Simulation summary

Crystal	System	Method	Remark	O-vacancy filling reaction energy vs. ½N2 (q_empty = 0, q_filled = -1, E_F at CBM, favorable below zero) [eV]	O-vacancy filling reaction energy vs. ½N2 (q_empty = +2, q_filled = -1, E_F at CBM, favorable below zero) [eV]
substitutional nitrogen impurity (N_O) in amorphous InGaZnO4	O site, d(O–Zn) = 1.92, 1.95, 2.22 Å and d(O–In) = 2.09 Å in the defect-free cell	HSE06	a learned potential made the glass; not checked against measurements, and a related check on crystals missed; one site in one model	0.85	0.45